First-principles data

formula, space group, case, theory, result
Pb4 S1 Se3, "R-3m, no. 166", in the unit cell of Ba4SSe3, revPBE0, "computed direct gap Eg,dir 2.025 eV"
Se8 Sn1 Ti2 Zr1, "P2, no. 3", -, r²SCAN+D3(BJ), DOS within ~0.4 eV of EF 0.195 states/eV per atom